Simulation summary

Q: What does RPBE give for BKN₂Na₂ (I4/mmm)?
A: The cell volume per atom is 16.6 Å³/atom.

Q: What does DFT (PBEsol) give for Co₂Pd₃Si₁₀ (I4/mmm) (under biaxial strain of +1.6% in the (001) plane) (remark: doubtful)?
A: The strain energy E_s is 2.273 meV/atom.

Task: estimate the PET-MAD-S 1.6+D3(BJ) (machine-learned potential) result for Al₂GaP₃ (Cc) (under biaxial strain of +3.6% in the (010) plane).
Answer: cell volume per atom 21.2 Å³/atom

Q: What does DFT (PBEsol) give for GaInTe₂ (P4/mmm)?
A: The formation energy from the elements is -0.26 eV atom⁻¹.